{"compound": "calcium cobalt silicide CaCo2Si2", "space_group": "I4/mmm", "system": "+2.4% isotropic strain within the (001) plane", "method": "PET-MAD-S 1.6 (machine-learned potential)", "strain energy E_s [meV per atom]": 12.27, "average in-plane stress (tensile positive) [GPa]": 5.346}
{"compound": "Pb3Si4Ge", "space_group": "Pm", "method": "r2SCAN+rVV10", "remark": "doubtful: it includes the strain energy of another functional's geometry", "enthalpy of formation [eV/atom]": 0.32}
{"compound": "Co2NbSi2", "space_group": "I4/mmm", "method": "PBEsol", "DOS near E_F (about ±0.2 eV) [states/eV per atom]": 0.490, "Voigt–Reuss–Hill shear modulus [GPa]": 117.4, "E_Hill [GPa]": 299.6, "elastic tensor component C11 [GPa]": 357.0, "elastic tensor component C12 [GPa]": 156.9, "elastic tensor component C13 [GPa]": 147.4}
{"compound": "CdNa2STe", "space_group": "P3m1", "system": "+3.38% [1-100]/[0001] shear strain", "method": "MACE-MPA-0 (machine-learned potential)", "remark": "without LO-TO splitting", "maximum zone-center phonon frequency (no LO-TO splitting) [1/cm]": 229}
{"compound": "lithium cadmium tin telluride Li2CdSnTe4", "space_group": "I-4", "method": "PBEsol+D3", "average volume per atom [A^3/atom]": 31.1}
{"compound": "Mo-W-Mn-Pt compound MoW2Mn6Pt3", "space_group": "C2/m", "method": "SOGGA11", "DOS near E_F (about ±0.4 eV) [states/eV per atom]": 0.983, "spin polarization ratio near the Fermi energy [%]": -15.53, "largest atomic spin magnetic moment [μ_B]": 0.924}
{"compound": "BaPdNiSi", "space_group": "R3m", "method": "LDA", "DOS near E_F (about ±0.2 eV) [states/eV per atom]": 0.642, "average electron speed at the Fermi level [10⁵ m/s]": 5.132}
{"compound": "Pb5S3Se2", "space_group": "R-3m", "method": "HSE06", "remark": "doubtful", "m_e* [mₑ]": 0.16}
{"compound": "V-Ni compound VNi", "space_group": "P4/mmm", "method": "HISS", "Debye temperature from elastic constants [K]": 515.6}
{"compound": "zinc blende CdTe", "system": "-2% isotropic strain within the (111) plane", "method": "WC", "strain energy E_s [meV per atom]": 6.713, "average in-plane stress (tensile positive) [GPa]": -1.526}
{"compound": "scandium aluminum nitride ScAlN2", "space_group": "P-4m2", "system": "external pressure of 8 GPa", "method": "PBEsol", "calculated band gap [eV]": 1.98}
{"compound": "Cu-Co-Pt-Ni compound Cu2Co2PtNi", "space_group": "P4/mmm", "system": "-1% isotropic strain within the (001) plane", "method": "PBEsol", "DOS near E_F (about ±0.2 eV) [states/eV per atom]": 1.101, "spin polarization ratio near the Fermi energy [%]": -66.28, "largest atomic spin magnetic moment [μ_B]": 1.714, "strain energy E_s [meV per atom]": 1.588, "average in-plane stress (tensile positive) [GPa]": -2.413}
{"compound": "Hf-Zr-Pt-In compound HfZr2Pt3In3", "space_group": "Amm2", "method": "PBEsol", "enthalpy of formation [eV/atom]": -0.81}
{"compound": "zirconium selenide ZrSe5", "space_group": "Cmcm", "system": "-2.4% [001] uniaxial strain", "method": "PET-OMAD-S+D3(BJ) (machine-learned potential)", "average volume per atom [A^3/atom]": 23.2}
{"compound": "Y4HfZrN6", "space_group": "C2/m", "method": "HSE06", "minimum optical phonon frequency ω_min at the Γ point (imaginary modes negative) [1/cm]": 126.6}
{"compound": "Ge3Si2C3", "space_group": "Fmm2", "method": "PET-OMat-S (machine-learned potential)", "average volume per atom [A^3/atom]": 13.6}